the gas-phase abstraction TiF4 + CH3 → TiF3 + CH3F
functional: ωB97X-D3(BJ)
entropy of activation at 298 K and 1 bar (doublet pathway, from separated reactants): -112.7 J/(mol K)
ZPE contribution to ΔH‡ relative to the separated reactants on the doublet surface: 10.8 kJ/mol

gas-phase reaction SiH(CH<sub>3</sub>)<sub>3</sub> + HCl → SiCl(CH<sub>3</sub>)<sub>3</sub> + H<sub>2</sub>
functional: ωB97X-D3(BJ)
entropy of activation at 298 K with respect to the free reactants (singlet channel, 1 bar standard state): -138.0 J/(mol K)
ΔZPE‡ (singlet, relative to separated reactants): 3.8 kJ/mol

vapor-phase conversion of Al(C<sub>2</sub>H<sub>5</sub>)<sub>3</sub> and CH<sub>3</sub> into Al(CH<sub>3</sub>CH)(C<sub>2</sub>H<sub>5</sub>)<sub>2</sub> and CH<sub>4</sub> by an abstraction mechanism
functional: ωB97X-D3(BJ)
entropy of activation at 298 K and 1 bar (doublet pathway, from separated reactants): -119.8 J/(mol K)
ZPE contribution to ΔH‡ relative to the separated reactants on the doublet surface: -2.5 kJ/mol

gas-phase ligand-exchange reaction Rh(CH<sub>2</sub>CHCH<sub>2</sub>)<sub>3</sub> + SiH(CH<sub>3</sub>)<sub>3</sub> → RhH(CH<sub>2</sub>CHCH<sub>2</sub>)<sub>2</sub> + Si(CH<sub>2</sub>CHCH<sub>2</sub>)(CH<sub>3</sub>)<sub>3</sub>
functional: ωB97X-D3(BJ)
entropy of activation at 298 K with respect to the free reactants (singlet channel, 1 bar standard state): -187.5 J/(mol K)
ΔZPE‡ (singlet, relative to separated reactants): 5.8 kJ/mol

homogeneous gas reaction in which SiBr4 and AlCl3 swap ligands to yield SiBr3Cl and AlBrCl2
functional: ωB97X-D3(BJ)
entropy of activation at 298 K with respect to the free reactants (singlet channel, 1 bar standard state): -168.4 J/(mol K)
ΔZPE‡ (singlet, relative to separated reactants): 1.8 kJ/mol

gas-phase abstraction Ru(CH2CHCHCH2)(PhEt) + Cl → Ru(cyclo[C(CHCH3)CHCHCHCHCH])(CH2CHCHCH2) + HCl, PhEt: ethylbenzene
functional: ωB97X-D3(BJ)
entropy of activation at 298 K and 1 bar (doublet pathway, from separated reactants): -118.9 J/(mol K)
ZPE contribution to ΔH‡ relative to the separated reactants on the doublet surface: -16.2 kJ/mol

gas-phase abstraction Ru(chd)(CO)3 + OH → Ru(cyclo[CH2CHCHCHCHCH])(CO)3 + H2O, chd: 1,3-cyclohexadiene
functional: ωB97X-D3(BJ)
entropy of activation at 298 K and 1 bar (doublet pathway, from separated reactants): -129.8 J/(mol K)
ZPE contribution to ΔH‡ relative to the separated reactants on the doublet surface: -3.1 kJ/mol

gas-phase protolysis IrCp(CO)2 + HCl → IrCl(CO)2 + CpH
functional: ωB97X-D3(BJ)
entropy of activation at 298 K with respect to the free reactants (singlet channel, 1 bar standard state): -141.1 J/(mol K)
ΔZPE‡ (singlet, relative to separated reactants): -2.9 kJ/mol